First-principles data

Task: estimate the r²SCAN result for Sb substituting for Bi in Ca2BiO4 (I41/amd) (1 in 4).
Answer: near-Fermi-level density of states (DOS, window half-width ≈ 0.4 eV) 0.245 states/eV per atom

Task: estimate the HSE result for Nb substituting for V in VMo7 (R-3m) (1 in 4).
Answer: near-Fermi-level density of states (DOS, window half-width ≈ 0.4 eV) 0.412 states/eV per atom

Q: What does HSE give for monoclinic Sr3Ga2Al2 (No. 12)?
A: The near-Fermi-level density of states (DOS, window half-width ≈ 0.4 eV) is 0.432 states/eV per atom.

Task: estimate the rev-vdW-DF2 result for substitutional P on the Se site (PSe) (site 1 of 2) in rhombohedral Pd3Se4 (No. 166) (1/16 substitution).
Answer: near-Fermi-level density of states (DOS, window half-width ≈ 0.4 eV) 0.432 states/eV per atom

Q: What does r²SCAN give for monoclinic V9Mo2 (No. 12)?
A: The near-Fermi-level density of states (DOS, window half-width ≈ 0.4 eV) is 1.293 states/eV per atom.

Q: What does GGA-PBEsol give for Pt substituting for V in α-Sr2VO4 (I4/mmm) (1 in 5)?
A: The near-Fermi-level density of states (DOS, window half-width ≈ 0.4 eV) is 0.260 states/eV per atom, the spin polarisation near the Fermi level is 76.05 %, the net spin magnetization integrated over the cell is 3.998 μ_B and the largest on-site spin moment is 0.759 μ_B.

Q: What does HSE give for trigonal Fe2Ni7 (No. 162)?
A: The near-Fermi-level density of states (DOS, window half-width ≈ 0.4 eV) is 0.243 states/eV per atom, the spin polarisation near the Fermi level is -10.76 % and the largest on-site spin moment is 3.334 μ_B.

Q: What does GGA-PBEsol give for substitutional Nb on the Ru site (NbRu) in B2 RuAl (1/16 substitution)?
A: The near-Fermi-level density of states (DOS, window half-width ≈ 0.4 eV) is 0.611 states/eV per atom.

Q: What does r²SCAN give for a neutral Ge vacancy (VGe) (4-fold site) in tetragonal Sr2Ir4AlGe3 (No. 115) (simulation box of 30 atoms)?
A: The near-Fermi-level density of states (DOS, window half-width ≈ 0.4 eV) is 0.372 states/eV per atom.

Q: What does r2SCAN+D3(BJ)+SOC give for Bi substituting for Sb in TiV5Sb2 (P-4m2) (1 in 8)?
A: The near-Fermi-level density of states (DOS, window half-width ≈ 0.4 eV) is 0.992 states/eV per atom.

Q: What does optB88-vdW give for Ge6C (C2/m)?
A: The near-Fermi-level density of states (DOS, window half-width ≈ 0.4 eV) is 0.065 states/eV per atom.

Q: What does GGA-PBEsol give for a sheet of AgP2VS6 (remark: not the ground state; doubtful: the moment doesn't fit the electron count, so bands are partly filled on this k-mesh)?
A: The near-Fermi-level density of states (DOS, window half-width ≈ 0.4 eV) is 0.303 states/eV per atom, the spin polarisation near the Fermi level is 20.23 % and the largest on-site spin moment is 1.147 μ_B.

Q: What does HSE12s give for tetragonal La14YAl (No. 123)?
A: The near-Fermi-level density of states (DOS, window half-width ≈ 0.4 eV) is 1.242 states/eV per atom.

Task: estimate the DFT-LDA result for substitutional Se on the P site (SeP) in tetragonal Cu5AlP (No. 123) (1/4 substitution).
Answer: near-Fermi-level density of states (DOS, window half-width ≈ 0.4 eV) 0.318 states/eV per atom

Task: estimate the r2SCAN+D4 result for a neutral Sr vacancy (VSr) in hexagonal BaSrAu4 (No. 191) (simulation box of 24 atoms).
Answer: near-Fermi-level density of states (DOS, window half-width ≈ 0.4 eV) 0.257 states/eV per atom

Task: estimate the MS-PBEl result for substitutional Ga on the Si site (GaSi) in rhombohedral Ca2Pd3Si (No. 166) (1/4 substitution).
Answer: near-Fermi-level density of states (DOS, window half-width ≈ 0.4 eV) 0.336 states/eV per atom

Q: What does LDA (VWN) give for substitutional Ge on the Pd site (GePd) in L12 PdCu3 (No. 221) (1/8 substitution)?
A: The near-Fermi-level density of states (DOS, window half-width ≈ 0.4 eV) is 0.323 states/eV per atom.

Task: estimate the r2SCAN+SOC result for a neutral Rh vacancy (VRh) in trigonal Rh2Pd (No. 164) (simulation box of 27 atoms).
Answer: near-Fermi-level density of states (DOS, window half-width ≈ 0.4 eV) 1.507 states/eV per atom

Task: estimate the r²SCAN result for Zr2Co2Al (Immm).
Answer: near-Fermi-level density of states (DOS, window half-width ≈ 0.4 eV) 0.836 states/eV per atom

Task: estimate the DFT-LDA result for A15 Ta3Sn.
Answer: near-Fermi-level density of states (DOS, window half-width ≈ 0.4 eV) 1.034 states/eV per atom

Task: estimate the HSEsol result for tetragonal V5S4 (No. 87).
Answer: near-Fermi-level density of states (DOS, window half-width ≈ 0.4 eV) 0.365 states/eV per atom

Task: estimate the r²SCAN result for a sheet of HfTaS2TeSe.
Answer: near-Fermi-level density of states (DOS, window half-width ≈ 0.4 eV) 0.370 states/eV per atom and mixing energy relative to isostructural HfTaS2Se2 and HfTaS2Te2 sheets 0.766 meV/atom

Task: estimate the optB88-vdW result for trigonal PtSeTe (No. 156).
Answer: near-Fermi-level density of states (DOS, window half-width ≈ 0.4 eV) 0.379 states/eV per atom

Task: estimate the r2SCAN+SOC result for substitutional Ta on the Sb site (TaSb) in famatinite (Cu3SbS4) (1/4 substitution).
Answer: near-Fermi-level density of states (DOS, window half-width ≈ 0.4 eV) 0.231 states/eV per atom

Task: estimate the r2SCAN+D3(BJ)+SOC result for substitutional Pd on the Nb site (PdNb) in CrB-type NbB (1/14 substitution).
Answer: near-Fermi-level density of states (DOS, window half-width ≈ 0.4 eV) 0.292 states/eV per atom

Q: What does DFT-LDA give for monoclinic Y3ScTe8 (No. 5)?
A: The near-Fermi-level density of states (DOS, window half-width ≈ 0.4 eV) is 0.406 states/eV per atom.

Task: estimate the r²SCAN result for tetragonal NiO (No. 131).
Answer: near-Fermi-level density of states (DOS, window half-width ≈ 0.4 eV) 0.359 states/eV per atom

Task: estimate the r2SCAN+SOC result for substitutional vanadium on the Nb site in rhombohedral TaNb2C2 (No. 166) (1/14 substitution).
Answer: near-Fermi-level density of states (DOS, window half-width ≈ 0.4 eV) 0.392 states/eV per atom

Task: estimate the HSE result for cubic Co2Al3Si (No. 227).
Answer: near-Fermi-level density of states (DOS, window half-width ≈ 0.4 eV) 0.261 states/eV per atom

Task: estimate the HSEsol result for a neutral Ca-on-Au antisite defect (CaAu) in tetragonal SrCa3Au4 (No. 123) (simulation box of 32 atoms).
Answer: near-Fermi-level density of states (DOS, window half-width ≈ 0.4 eV) 0.555 states/eV per atom

Q: What does mBEEF give for monoclinic Fe4CoPt (No. 10)?
A: The near-Fermi-level density of states (DOS, window half-width ≈ 0.4 eV) is 0.615 states/eV per atom, the spin polarisation near the Fermi level is -55.85 % and the largest on-site spin moment is 2.940 μ_B.

Q: What does DFT-LDA give for a neutral Ga vacancy (VGa) in tetragonal Cu2MnGaSe4 (No. 121) (simulation box of 32 atoms)?
A: The near-Fermi-level density of states (DOS, window half-width ≈ 0.4 eV) is 0.493 states/eV per atom, the spin polarisation near the Fermi level is 49.47 %, the net spin magnetization integrated over the cell is 13.02 μ_B and the largest on-site spin moment is 3.750 μ_B.